We ran PET-OMat-S (machine-learned potential) on a Ta substitutional on Hf (Ta(Hf)) (site 1 of 3) in monoclinic Hf₃VS₈ (P2/m) (1 of 6 replaced) (remark: doubtful: it includes the strain energy of another functional's geometry) and found that its substitution energy is 1.6 eV.
We ran HISS on the (100) surface of GaAl2AsSb2 (I-4m2) (10.6 Å film) (remark: doubtful: it includes the strain energy of another functional's geometry) and found that its surface energy is 0.7 J/m².
When Co3NiAu2Cu2N2 (Fmmm) is calculated with r²SCAN, the density of states within about 0.4 eV of the Fermi level is 0.360 states/eV per atom, the spin polarisation near the Fermi level is -40.73 %, the largest spin moment on one atom is 1.647 μB and the energy of mixing from Ni2AuCuN and Co2AuCuN in the P4/mmm structure is -2.210 meV/atom.
When a substitutional Cu impurity (CuSn) in diamond cubic Sn (1 of 32 replaced) is calculated with DFT-LDA (remark: doubtful), the substitution energy is 1.5 eV.
When an In substitutional on Cd (InCd) (site 2 of 3) in monoclinic CdZnTe₂ (C2) (1 of 9 replaced) is calculated with HSE (remark: doubtful), the substitution energy is 1.3 eV.
We ran MACE-MPA-0 (machine-learned potential) on a neutral Zn vacancy (VZn) (next to 10 Pt and 2 Zn) in orthorhombic Pt₅Zn₃ (Cmmm) (Pt-rich case, periodic cell with 32 atoms) and found that its formation energy is 0.9 eV.
We ran GGA-PBEsol on neutral antisite Sb on the S sublattice (SbS) (2-fold site) in triclinic AuSbS₂ (P1̄) (32 atoms per supercell) and found that its mean outward shift of the defect site's first shell of neighbours is 0.058 Å and its largest shift of a host atom is 0.478 Å.
When a (101̄1)-oriented rhombohedral Sn₄SbP₂ surface (R3̄m) (10.5 Å thick film) is calculated with WC (remark: doubtful: it includes the strain energy of another functional's geometry), the surface energy is 0.5 J/m².
We ran DFT-LDA on a Ga substitutional on Hf (GaHf) in tetragonal Hf₂Si (I4/mcm) (1 of 16 replaced) (remark: doubtful: it includes the strain energy of another functional's geometry) and found that its substitution energy is 1.7 eV.
We ran GGA-PBEsol on a Sb substitutional on Pt (SbPt) (site 3 of 4) in a sheet of Pt₄S₃Se₅ (1 of 12 replaced) (remark: doubtful) and found that its work function is 4.4 eV.
We ran GGA-PBEsol on a (1 0 0)-oriented orthorhombic TiIn₂ surface (Cmmm) (6.3 Å thick film) and found that its surface energy is 1.1 J/m².
We ran TASK on rhombohedral Cs₃SbTe₃ (R3m) and found that its mean electron effective mass is 0.61 electron masses.
When wurtz-stannite Ag₂CdSnS₄ is calculated with revM06, the calculated widest gap near the Fermi level is 2.909 eV and the calculated gap between filled and empty levels is 2.909 eV.
When the (100) surface of Ca2MgNi2 (Immm) (12.4 Å film) is calculated with r²SCAN+rVV10, the density of states within about 0.2 eV of the Fermi level is 0.484 states/eV per atom.
When Ga6SbAs5 (P31m) is calculated with HSE06@PBE, the calculated band gap is 0.8 eV.
We ran GGA-PBEsol on a (1 1 0)-oriented orthorhombic Cu₂HgGeS₂Te₂ surface (Fmm2) (5.8 Å thick film) and found that its electron affinity is 5.1 eV.
When monoclinic SrCaPdGa (C2) is calculated with r²SCAN+SOC, the density of states within about 0.4 eV of the Fermi level is 0.587 states/eV per atom.
We ran GGA-PBEsol on tetragonal MoWRh₆Al₄ (I4/mmm) and found that its bulk modulus is 243 GPa.
We ran GGA-PBEsol on a (1 0 0)-oriented tetragonal BaMnPF surface (P4/nmm) (7.9 Å thick film) and found that its net magnetic moment is 0.5 μB per atom.
We ran HSEsol on monoclinic CaMnF₆ (C2/m) and found that its calculated band gap is 5.5 eV.
We ran TASK on a (1 0 0)-oriented tetragonal IrSn₄ surface (P4/nbm) (9.5 Å thick film) (remark: doubtful) and found that its density of states within about 0.2 eV of the Fermi level is 0.548 states/eV per atom.
We ran r²SCAN on a (1 0 1)-oriented tetragonal CaCl₂ surface (P4₂/mnm) (6.9 Å thick film) and found that its surface energy is 0.3 J/m².
We ran HSE on a (1 0 0)-oriented tetragonal CaMnIrGe₂ surface (I4̄m2) (8.0 Å thick film) and found that its net magnetic moment is 0.7 μB per atom.
When the (100) surface of ZrMoGe (Pnma) (14.0 Å film) is calculated with r²SCAN, the surface energy is 2.8 J/m².